Computed values

PbSb2O6-type CaO$_{6}$Sb$_{2}$ (P-31m, trigonal) by PBE => static dielectric constant 9.8
AlGa$_{2}$N$_{3}$ (P6$_{3}$mc, hexagonal) by PBEsol => V/N 11.1 Å^3/atom
HfKLaO$_{6}$Ti (F-43m, cubic), pressurized to 8 GPa by PBEsol => electron band mass 0.57 m_0
Cs3RbClI3 (R-3m), +1% biaxial strain in the (10-10) plane by PBEsol => length of lattice vector c 7.765 Å, mass density 4.362 g cm⁻³, mean NN distance 3.767 Å, smallest first-neighbour distance of chlorine 3.767 Å, longest Cl–X distance (X = first-shell neighbor) 3.883 Å, perpendicular strain ε$_{⊥}$ along the (10-10) normal -0.664 %